{"formula": "Ni6Ge2Si", "sg": "No. 189", "xc": "PET-OMat-S (machine-learned potential)", "B0 [GPa]": 143}